DFT results

reactant complex of the gas-phase reaction MoO2(acac)2 + SiH3NHSiH3 → MoO(N(SiH3)2)(acac)2(OH), singlet; second reactant: a molecular model of an imide bridge; surface modeled: silicon nitride; acac: acetylacetonate
functional: r2SCAN-D4//ωB97X-D3(BJ)
remark: not checked against measurements
H_rel (298 K, separated reactants as zero): -35.4 kJ/mol

initial complex formed between ScBr₃ and PH₃ in the gas phase before protolytic cleavage to Sc(PH₂)Br₂ and HBr, singlet state
functional: PBE0-D3(BJ)//ωB97X-D3(BJ)
remark: not checked against measurements
H_rel (298 K, separated reactants as zero): -97.1 kJ/mol

product complex of the gas-phase silylation Sc(Me-amd)Cp2 + Si2H6 → Sc(SiH3)Cp2 + SiH3N(C(CH3)(NCH3))(CH3), singlet; Me-amd: N,N'-dimethylacetamidinate
functional: PW6B95-D3(BJ)//ωB97X-D3(BJ)
remark: not checked against measurements
H_rel (298 K, separated reactants as zero): 39.5 kJ/mol

reactant complex of the gas-phase protolysis MoCp2Cl2 + N2H4 → Mo(NH2NH)Cp2Cl + HCl, singlet state
functional: PBE0-D3(BJ)//ωB97X-D3(BJ)
remark: not checked against measurements
H_rel (298 K, separated reactants as zero): -36.5 kJ/mol

product complex (PC) for the ligand exchange VCl₄(g) + BH₃(g) → VHCl₃(g) + BH₂Cl(g), in the doublet electronic state
functional: r2SCAN-D4//ωB97X-D3(BJ)
remark: not checked against measurements
H_rel (298 K, separated reactants as zero): -69.9 kJ/mol

the reactant complex of the gas-phase abstraction Si(CH3)3(N(CH3)2) + Cl → Si(CH2)(CH3)2(N(CH3)2) + HCl, doublet
functional: ωB97M-V//ωB97X-D3(BJ)
remark: not checked against measurements
H_rel (298 K, separated reactants as zero): -96.3 kJ/mol

the reactant complex of the gas-phase insertion Ta(CH3)3Cl2 + GeH2 → Ta(GeH2CH3)(CH3)2Cl2, singlet
functional: PBE0-D3(BJ)//ωB97X-D3(BJ)
remark: not checked against measurements
H_rel (298 K, separated reactants as zero): -101.3 kJ/mol

reactant complex of the gas-phase abstraction Ru(PhEt)(chd) + F → Ru(cyclo[C(CH2CH2)CHCHCHCHCH])(chd) + HF, doublet; PhEt: ethylbenzene, chd: 1,3-cyclohexadiene
functional: ωB97M-V//ωB97X-D3(BJ)
remark: not checked against measurements
H_rel (298 K, separated reactants as zero): -242.0 kJ/mol